r²SCAN gives 4H-SiC (P63mc) (+2% biaxial strain in the (11-20) plane) an electron effective mass m* of 0.35 mₑ. Experimentally, unstrained SiC (4H, P63mc) has an electron mass of 0.36 m_e (300 K). r2SCAN+D3(BJ) gives BaO (P4/nmm) (on the lattice of PbO) an electron effective mass m* of 0.52 mₑ. Experiment gives unstrained BaO (phase not stated) an electron mass of 0.86 m_e (500 to 700 K, polaron, Hall mobility). GGA-PBEsol gives Cd3Mg5S8 (P3m1) an electron effective mass m* of 0.23 mₑ. r²SCAN gives BaCaTi2O6 (Fm-3m) (+1.5% biaxial strain in the (111) plane) (remark: doubtful: the result may have an error that comes from the set-up or the analysis) an electron effective mass m* of 0.63 mₑ. GGA-PBEsol gives GeC5 (P3m1) (+1.2% biaxial strain in the (0001) plane) an electron effective mass m* of 0.44 mₑ. GGA-PBEsol gives Cs2Pb2Cl3Br3 (P-4m2) (at 4 GPa) an electron effective mass m* of 0.27 mₑ. r2SCAN+rVV10 predicts that ordered MoSe1.5Te0.5 (Imm2) (-3% biaxial strain in the (010) plane) (remark: doubtful) has an electron effective mass m* of 0.48 mₑ. r²SCAN gives Ga4Al2P5As (Pmm2) (-1.5% uniaxial strain along [010], other dimensions held) an electron effective mass m* of 0.38 mₑ.